{"compound": "InGaZnO₄ in the amorphous state", "system": "O atom (bonded to 1 In, 2 Ga and 1 Zn; 3.16 Å from the defect) at an O vacancy (charge 0; the missing O was bonded to 2 In and 1 Ga; nearest metals Ga at 1.7 Å, In at 1.9 Å, In at 2.7 Å, In at 3.5 Å and In at 3.6 Å)", "method": "r²SCAN", "remark": "such values missed their lab check; a learned potential made the glass", "oxygen-17 quadrupolar coupling C_Q [MHz]": 4.12, "quadrupolar asymmetry parameter η_Q": 0.79}